{"formula": "3C-SiC", "sg": "F-43m", "case": "Ni on C's site, charge +2, Ni relaxed off the site, like an interstitial beside a vacancy", "xc": "r²SCAN", "displacement of Ni from the lattice site [Å]": 1.36}